DFT results

formula  space group  system  functional  remark  net spin moment [Bohr magnetons per atom]
LiLa2ReO6  P21/c  (010) surface, 8.5 Å film  GGA-PBEsol  -  0.20
tetragonal CoNi₂Cu  I4/mmm, No. 139  -  WC  -  0.69
monoclinic Ti₃MnO₈  Cm, No. 8  -  LDA  -  0.25
(001)-oriented tetragonal Ti₂Ni surface  I4/mmm, No. 139  thickness t = 14.4 Å  r²SCAN  -  0.55
Cu2MnGeTe4  Fmm2  -  HSE06  -  0.62
hexagonal U₂Co₃Si  P6₃/mmc, No. 194  -  optPBE-vdW  -  0.09
(001)-oriented orthorhombic Ni₄Al surface  Imma, No. 74  thickness t = 17.8 Å  HSE06  doubtful: the cells may be in different spin or electronic states, so their differences needn't come from the stated change  0.46
(100)-oriented tetragonal TaCo₂Al₅ surface  I4/mmm, No. 139  thickness t = 3.9 Å  PBEsol+SOC  -  0.18